{"formula": "K2TlInSb2", "sg": "Cm", "case": "on the lattice of K2AlInSb2", "xc": "HSE06 hybrid DFT", "θ_D from the mean sound velocity [K]": 109.6}
{"formula": "YInHf2O7", "sg": "No. 74", "case": "in the YInIr2O7 lattice", "xc": "r2SCAN meta-GGA", "θ_D from the mean sound velocity [K]": 502.5}
{"formula": "Ag7In", "sg": "No. 47", "case": "in the Ag7Al lattice", "xc": "DFT (PBEsol)", "θ_D from the mean sound velocity [K]": 233.5}
{"formula": "Cs3RbOI2", "sg": "No. 71", "xc": "DFT (PBEsol)", "θ_D from the mean sound velocity [K]": 99.61}
{"formula": "scandium monosulfide (ScS)", "sg": "No. 194", "xc": "DFT (PBEsol)", "θ_D from the mean sound velocity [K]": 554.2}
{"formula": "In3Ga2As3Sb2", "sg": "Imm2", "xc": "MACE-MPA-0 (machine-learned potential)", "θ_D from the mean sound velocity [K]": 214.7}
{"formula": "CaPbTe2", "sg": "P4/mmm", "xc": "DFT (PBEsol)", "θ_D from the mean sound velocity [K]": 201.0}
{"formula": "Cd3S2Te", "sg": "No. 71", "xc": "DFT (PBEsol)", "θ_D from the mean sound velocity [K]": 258.1}
{"formula": "Ba2Pd2Ag", "sg": "C2/c", "xc": "DFT (PBEsol)", "θ_D from the mean sound velocity [K]": 175.0}
{"formula": "GaAl3P3As", "sg": "No. 160", "case": "in the GaAl3P3Sb lattice", "xc": "HSE06 hybrid DFT", "θ_D from the mean sound velocity [K]": 473.6}
{"formula": "Fr2PdH4", "sg": "No. 139", "xc": "HSE06 hybrid DFT", "θ_D from the mean sound velocity [K]": 108.0}
{"formula": "MgCrMn2B4", "sg": "No. 47", "xc": "r2SCAN meta-GGA", "θ_D from the mean sound velocity [K]": 858.8}
{"formula": "Sr4Al5Cd", "sg": "No. 38", "xc": "r2SCAN meta-GGA", "θ_D from the mean sound velocity [K]": 277.9}
{"formula": "Al6N2P3As", "sg": "No. 8", "xc": "PET-OMat-S (machine-learned potential)", "θ_D from the mean sound velocity [K]": 560.8}
{"formula": "SrPt2Zn3", "sg": "No. 12", "xc": "PET-OMat-S (machine-learned potential)", "θ_D from the mean sound velocity [K]": 169.8}
{"formula": "FeCu2Al4", "sg": "No. 166", "case": "50% unlike-species pairs, R-3m ordering", "xc": "PET-OMat-S (machine-learned potential)", "θ_D from the mean sound velocity [K]": 430.0}
{"formula": "VCrMnGe", "sg": "No. 216", "xc": "r2SCAN meta-GGA", "remark": "doubtful", "θ_D from the mean sound velocity [K]": 500.0}
{"formula": "Mg2ScTaO6", "sg": "No. 146", "xc": "DFT (PBEsol)", "θ_D from the mean sound velocity [K]": 593.8}
{"formula": "LuRu2BP", "sg": "No. 63", "xc": "r2SCAN meta-GGA", "θ_D from the mean sound velocity [K]": 378.4}
{"formula": "Ru2AgCu3", "sg": "Amm2", "xc": "DFT (PBEsol)", "θ_D from the mean sound velocity [K]": 315.6}
{"formula": "BaLa2Ir", "sg": "No. 166", "xc": "DFT (PBEsol)", "θ_D from the mean sound velocity [K]": 121.9}
{"formula": "RhAgCu2", "sg": "No. 25", "xc": "DFT (PBEsol)", "θ_D from the mean sound velocity [K]": 324.0}
{"formula": "CsIn4I5", "sg": "No. 166", "xc": "r2SCAN meta-GGA", "θ_D from the mean sound velocity [K]": 103.0}
{"formula": "MgCd2Sc6In3", "sg": "C2/m", "xc": "r2SCAN meta-GGA", "θ_D from the mean sound velocity [K]": 299.6}
{"formula": "BaMgAsH", "sg": "P4/nmm", "xc": "DFT (PBEsol)", "θ_D from the mean sound velocity [K]": 284.0}
{"formula": "Pd2AuSn", "sg": "P4/mmm", "xc": "r2SCAN meta-GGA", "θ_D from the mean sound velocity [K]": 212.2}
{"formula": "Sr2PdAl", "sg": "No. 160", "xc": "HSE06 hybrid DFT", "θ_D from the mean sound velocity [K]": 123.1}
{"formula": "SrPdCoAl5", "sg": "Imm2", "xc": "DFT (PBEsol)", "θ_D from the mean sound velocity [K]": 395.6}
{"formula": "B5N3As2", "sg": "No. 8", "xc": "MACE-MPA-0 (machine-learned potential)", "remark": "doubtful: it relaxed to a cell whose proportions differ from the given one's by over 8%", "θ_D from the mean sound velocity [K]": 838.1}
{"formula": "BaCa2Al", "sg": "No. 63", "case": "in the BaCa2Sn lattice", "xc": "HSE06 hybrid DFT", "θ_D from the mean sound velocity [K]": 180.9}
{"formula": "Be2Cd3SSe4", "sg": "No. 119", "xc": "DFT (PBEsol)", "θ_D from the mean sound velocity [K]": 247.6}
{"formula": "KBe4As3", "sg": "No. 123", "xc": "BEEF-vdW", "θ_D from the mean sound velocity [K]": 367.2}